Calculated properties

PBE predicts that the Te(Se) defect in B1 YSe (sublattice concentration 1/16) has a density of states within about 0.4 eV of the Fermi energy of 0.525 states/eV per atom. LDA predicts that the neutral Mo(Ta) defect in TaMoS4 (#187) (24-atom simulation cell, with respect to the elemental phases) (remark: doubtful: it includes the strain energy of another functional's geometry) has a formation energy E_f of 0.37 eV. PBEsol gives the neutral V(Au) defect in CsCl-type ZnAu (supercell size: 32 atoms) a density of states within about 0.4 eV of the Fermi energy of 0.245 states/eV per atom. PBEsol+D3(BJ) gives the (110) face of zinc-blende GaN (slab thickness = 6.4 Å) a theoretical smallest valence-to-conduction band gap at the same k-point of 1.860 eV. Experimentally, bulk GaN (zincblende, F-43m) has a band gap of 3.28 eV. MACE-MPA-0 (machine-learned potential) predicts that FePd (#194) has a lowest Γ-point phonon frequency excluding acoustic modes (imaginary reported as negative) of 72.95 cm-1. PBEsol gives InAlCO (#156) a density of states within about 0.2 eV of the Fermi energy of 0.142 states/eV per atom. HSE06@PBE gives Rb2KNaS6 (Cm) a theoretical bandgap of 2.37 eV. PBEsol gives the (101) surface of PtS (P42/mmc) (15.1 Å film) a valence band maximum below the vacuum level of 5.41 eV. LDA predicts that the (101) face of Bi2O2Se (#139) (slab thickness = 3.7 Å) has an E_surf of 0.53 J/m². MACE-MPA-0 (machine-learned potential) predicts that the (001) surface of Ba2BiSb2 (Immm) (5.0 Å film) has an E_surf of 0.54 J/m². HSE06@PBE predicts that rutile ZnF2 (#136) has a theoretical bandgap of 6.10 eV. Experimentally, it has a band gap of 7.0 eV. HSE03 gives the (110) face of AlN (#216) (slab thickness = 6.2 Å) a valence band maximum below the vacuum level of 6.45 eV. As measured, AlN (P63mc) has an ionisation energy of 9.5 eV (air-exposed epitaxial film, unchanged after sputter and anneal, synchrotron ARUPS).